Calculated properties

Formula, Symmetry, System, Functional, Remark, Result
ruthenium monosilicide (RuSi), "Pm3̄m, No. 221", "compression ∥ [111], all other σij = 0", DFT-r2SCAN, not checked against measurements; approximate; only a few wavevectors were tested, σ_true at first loss of stability (by phonon softening) 70.3 GPa; nominal compressive strain at the onset of instability 11.5 %
dimolybdenum carbide (Mo₂C), "Pbcn, No. 60", "ζ-Fe₂N structure, a < c < b, shear along [001] on (010), remaining stresses relaxed to zero", DFT-r2SCAN, not checked against measurements; approximate; only a few wavevectors were tested, true stress at the onset of the first instability (elastic) 19.6 GPa; engineering shear strain at the onset of instability 20.1 %
equiatomic iron-cobalt (CoFe), "Pm3̄m, No. 221", "under (110)[001] shear, all other stress components relaxed", DFT-PBEsol, not checked against measurements; approximate; only a few wavevectors were tested, σ_true at first loss of stability (by phonon softening) 19.3 GPa; engineering shear strain at the onset of instability 18.2 %
cobalt (Co), "P6₃/mmc, No. 194", "constant hydrostatic P = 4 GPa, tension ∥ [0001], other σij relaxed, σ and ε referenced to the state under P alone", DFT-PBEsol, not checked against measurements; approximate; only a few wavevectors were tested, σ_true at first loss of stability (by phonon softening) 33.0 GPa; nominal tensile strain at the onset of instability 10.8 %